AlInPSb (Cm, no. 8) was studied in BLYP (remark: doubtful: it includes the strain energy of another functional's geometry), where its ΔE_mix vs. Cm Al2PSb and Cm In2PSb equals 1.579 meV atom⁻¹.